| Formula | Space group | System | Method | Result |
|---|---|---|---|---|
| 1T-niobium ditelluride | P-3m1 | - | r2SCAN+rVV10 | exfoliation energy (E_exf) 24.3 meV/Å²; exfoliation energy per unit area without the van der Waals term 5.93 meV/Å² |
| orthorhombic Sc₃Se | Pnma | (001) face | r²SCAN | surface energy per unit area 1.15 J/m² |